Simulation summary

Q: What does PBE0@PBE give for a 2D sheet of 2H-SnS$_{2}$ (space group #164) (N = 4 layers)?
A: The electron affinity (EA) is 4.7 eV.
In the lab, SnS2 (P-3m1) shows an electron affinity of 4.16 eV (single crystal, 300 K, slight surface contamination, possible band bending, XPS and IPES).

Task: estimate the PBEsol+D3 result for the zinc-blende BAs (110) surface (slab thickness = 8.5 Å).
Answer: electron affinity (EA) 4.6 eV

Q: What does RPBE give for the zinc-blende Si$_{0.5}$Ge$_{0.5}$ (110) surface (H-passivated thin film, t = 6.0 Å)?
A: The electron affinity (EA) is 3.1 eV.

Q: What does revTPSS give for the (100) surface of BaZnOS (space group Cmcm) (7.8 Å film)?
A: The electron affinity (EA) is 2.3 eV.

Task: estimate the GGA-PBE result for the (100) surface of HfO2 (space group P42/nmc) (7.2 Å film).
Answer: electron affinity (EA) 2.1 eV
As measured, HfO2 (phase not stated) has an electron affinity of 2.7 eV.

Q: What does HSE06@PBE give for a 2D sheet of Ga$_{4}$Te$_{2}$SeS (space group #6) (N = 2 layers) (remark: doubtful)?
A: The electron affinity (EA) is 4.0 eV.

Q: What does revPBE give for the CuPt-ordered GaAs$_{0.5}$Sb$_{0.5}$ (11$\bar{2}$0) surface (space group #160) (slab thickness = 6.2 Å)?
A: The electron affinity (EA) is 4.5 eV.

Task: estimate the PBE0@PBE result for the (11-20) surface of MgPbSSe (space group R3m) (4.0 Å film).
Answer: electron affinity (EA) 2.3 eV

Q: What does GGA-PBEsol give for the InGaPSb (11$\bar{2}$0) surface (space group #156) (slab thickness = 8.4 Å)?
A: The electron affinity (EA) is 3.9 eV.

Task: estimate the GGA-PBE result for the AgCuCl$_{2}$ (11$\bar{2}$0) surface (space group #156) (slab thickness = 7.9 Å).
Answer: electron affinity (EA) 4.1 eV

Q: What does RPBE give for the ordered Sn$_{0.5}$Ge$_{0.5}$ (0001) surface (space group #166) (H-passivated thin film, t = 14.1 Å)?
A: The electron affinity (EA) is 4.2 eV.

Task: estimate the r2SCAN meta-GGA result for the CsCd$_{4}$P$_{3}$ (11$\bar{2}$0) surface (space group #166) (slab thickness = 8.7 Å).
Answer: electron affinity (EA) 3.3 eV